When NiSi (MnP prototype), (101) twin boundary, C interstitial (solute coverage of one atom per 1.01 nm²) is calculated with RPBE (remark: not checked against measurements; the fracture surfaces are metastable; may depend strongly on the coverage), the Rice-Wang change in work of separation per solute atom, solute at its most stable site on either fracture surface (negative if embrittling) is -1.02 eV.
When Ta at the CSL interface of Ru(0001) with two graphene layers (one solute in every 0.82 nm², 13:16 surface cells coincident, 13.9° twist, graphene lattice strained by -1% and -1%) is calculated with RPBE+D4 (remark: the same calculation in r2SCAN missed its lab check; an idealized interface, with no sites tried inside the graphene; its dispersion energy is unsure; its electronic state is unsure), the Rice-Wang cohesion enhancement per segregant atom on the graphene fracture face (negative values indicate embrittlement) is 7.36 eV.
We ran r²SCAN on Ag at the coincidence interface of Ru(0001) with Ti-terminated TiN(111) (one solute atom per 1.01 nm², matched at 16:13 surface cells, rotated by 13.9°, TiN strained by 0.3% and 0.3%) (remark: this method missed its lab check; an idealized interface, with no sites tried inside the TiN; the conductor would break within itself first) and found that its solute-induced change in the work of separation per solute atom in the Rice-Wang model, solute on the Ru side after fracture (negative = embrittling) is -1.18 eV and its ΔW$_{sep}$ (solute on the Ru fracture surface) is -0.19 J/m².
We ran r²SCAN on As replacing Si at the coincidence interface between Si-terminated NiSi$_{2}$(111) and Si-terminated 3C-SiC(111) (1 solute per 1.13 nm², 9:13 surface unit cell match, twist angle 13.9°, SiC strain 2.9% and 2.9%) (remark: this method missed its lab check; an idealized interface, with no sites tried inside the SiC; the conductor would break within itself first) and found that its effect of solute on work of separation, per solute atom, Rice-Wang (positive = cohesion-enhancing, negative = embrittling), NiSi$_{2}$-side fracture surface carrying the solute is -0.60 eV and its change in interfacial work of separation ΔW$_{sep}$ per area, solute on the NiSi$_{2}$ side after fracture is -0.09 J/m².
When Pd at the coincidence interface of Cu(111) with N-terminated wurtzite AlN(000-1) (one solute atom per 0.72 nm², matched at 13:9 surface cells, rotated by 13.9°, AlN strained by -2.2% and -2.2%) is calculated with GGA-PBEsol (remark: the same calculation in r2SCAN missed its lab check; an idealized interface, with no sites tried inside the AlN; the cell's two interfaces act on each other across the thin layer; the fracture surfaces are metastable; the conductor would break within itself first), the solute-induced change in the work of separation per solute atom in the Rice-Wang model, solute on the Cu side after fracture (negative = embrittling) is -0.29 eV.
We ran RPBE on Re solute atom at the Σ3 (112) symmetric tilt grain boundary about [1-10] in fcc Cu (solute coverage of one atom per 0.63 nm²) (remark: only its sign in r2SCAN was checked against measurements) and found that its Rice-Wang change in work of separation per solute atom, solute at its most stable site on either fracture surface (negative if embrittling) is 0.05 eV.
When W at the coincidence interface of Ir(111) with Al-terminated α-Al2O3(0001) (one solute atom per 0.77 nm², matched at 3:1 surface cells, rotated by 30°, Al2O3 strained by -1.1% and -1.1%) is calculated with GGA-PBEsol (remark: the same calculation in r2SCAN missed its lab check; an idealized interface, with no sites tried inside the Al2O3; the cell's two interfaces act on each other across the thin layer), the solute-induced change in the work of separation per solute atom in the Rice-Wang model, solute on the Ir side after fracture (negative = embrittling) is 0.06 eV.
We ran RPBE on Al substituting for Co at the coincidence interface of Si-terminated CoSi2(111) with Si-terminated 3C-SiC(111) (one solute atom per 1.10 nm², matched at 9:13 surface cells, rotated by 13.9°, SiC strained by 1.5% and 1.5%) (remark: the same calculation in r2SCAN missed its lab check; an idealized interface, with no sites tried inside the SiC) and found that its effect of solute on work of separation, per solute atom, Rice-Wang (positive = cohesion-enhancing, negative = embrittling), CoSi$_{2}$-side fracture surface carrying the solute is -0.83 eV.